First-principles data

Q: What does PBEsol ΔSCF on r2SCAN+rVV10 geometries give for a Cl atom (in ClSi; bonded to Si) of reacted SiCl4 (split into ClSi (on Ta) and 3 × Cl (on Ta)) on bare Ta(110) (coverage 0.81 per nm²) (remark: its lab check passed, but had no case like this; other products may be lower)?
A: The Cl 2p3/2 core-level binding energy (CLBE, Fermi-level reference, aligned to one measured peak) is 198.91 eV.

Q: What does r2SCAN ΔSCF on r2SCAN+rVV10 geometries give for a Cl atom (bonded to Hf; accepting an H bond from O; one of 3 alike) of intact adsorbed HfCl4 on Ta2O5 (amorphous, 4.7 surface OH per nm²) (adsorbed at a surface density of 0.79 × 10¹⁴ per cm²) (remark: its lab check passed, but had no case like this; one small patch, and a learned potential made the glass; the surface is metastable, as it has a lower form)?
A: The Cl 2p3/2 binding energy (referenced to the vacuum level of the adsorbate-free surface, calibrated to one measured line) is 203.07 eV.

Q: What does PBEsol ΔSCF on r2SCAN+rVV10 geometries give for a Cl atom (bonded to Al of the surface) of reacted Si2Cl6 (split into Cl4Si2 (on Al and N) and 2 × Cl (on Al)) on clean AlN(10-10) surface (adsorbed at a surface density of 1.08 × 10¹⁴ per cm²) (remark: its lab check passed, but had no case like this; other products may be lower)?
A: The Cl 2p3/2 binding energy (referenced to the vacuum level of the adsorbate-free surface, calibrated to one measured line) is 202.94 eV.

Q: What does PBEsol ΔSCF on r2SCAN+rVV10 geometries give for a Cl atom (in Cl2HOTi; bonded to Ti; one of 2 alike) of the adsorbed product of the step O-TiCl3* + H2O → O-TiCl2(OH)* + HCl (earlier: TiCl4 binds at O-H and loses Cl as HCl) on InGaZnO4 (amorphous, 6.9 surface OH per nm²) (adsorbed at a surface density of 0.86 × 10¹⁴ per cm²) (remark: its lab check passed, but had no case like this; one small patch, and a learned potential made the glass; the surface is metastable, as it has a lower form; the product may have lower forms)?
A: The Cl 2p3/2 binding energy (referenced to the vacuum level of the adsorbate-free surface, calibrated to one measured line) is 203.43 eV.